DFT results

formula  symmetry  case  experiment  functional  remark  E_surf [J/m2]
(001)-oriented tetragonal SnF2 surface  -  10.2 Å thick film  -  DFT (r2SCAN)  doubtful: it includes the strain energy of another functional's geometry  0.17
(0001)-oriented α-quartz SiO2 surface  -  5.5 Å thick film  SiO2 (quartz, P3121): mean surface energy = 0.78 J/m² (powder)  vdW-DF  -  2.36
(010)-oriented orthorhombic CrTiZrN3 surface  Imm2  8.8 Å thick film  -  DFT-PBE  -  1.04
LiBeAs  P4/nmm  (100) surface, 11.3 Å film  -  PET-MAD-S 1.6+D3(BJ) (machine-learned potential)  -  0.93
AlNbO4  P21  (100) surface, 9.7 Å film  -  DFT-PBEsol  -  1.25
(001)-oriented B20 OsSi surface  -  9.6 Å thick film  -  PW91  doubtful: it includes the strain energy of another functional's geometry  2.62
(010)-oriented orthorhombic Ta2NbWMo2 surface  Cmm2  6.9 Å thick film  -  PET-OMat-S (machine-learned potential)  -  2.56
(10-10)-oriented hexagonal Pd6Ge2Si surface  P-62m  11.6 Å thick film  -  MACE-MPA-0 (machine-learned potential)  -  1.23
(11-20)-oriented trigonal Ga3AsSb2 surface  P3m1  8.5 Å thick film  -  DFT-PBE  doubtful: it includes the strain energy of another functional's geometry  0.44
(110)-oriented tetragonal ordered Sn0.5Ge0.5O2 surface  I41md  9.4 Å thick film  -  DFT-PBE  -  0.81
(010)-oriented C54 TiGe2 surface  -  4.3 Å thick film  -  r2SCAN+rVV10  doubtful: it includes the strain energy of another functional's geometry  1.65
TaTe4  P4/mcc  (100) surface, 6.6 Å film  -  DFT-PBEsol  doubtful: it includes the strain energy of another functional's geometry  0.20
Ga2NP  R3m  (11-20) surface, 5.3 Å film  -  SevenNet-l3i5 (machine-learned potential)  -  0.50
(010)-oriented orthorhombic Hg2ZnTe3 surface  Imm2  6.9 Å thick film  -  DFT-PBEsol  doubtful: it includes the strain energy of another functional's geometry  0.21
(100)-oriented tetragonal ZrCuSiP surface  P4/nmm  7.1 Å thick film  -  DFT-PBE  doubtful: it includes the strain energy of another functional's geometry  1.76
lithium niobite (LiNbO2)  -  (11-20) face, 7.2 Å thick film  -  DFT-PBE  doubtful: it includes the strain energy of another functional's geometry  2.17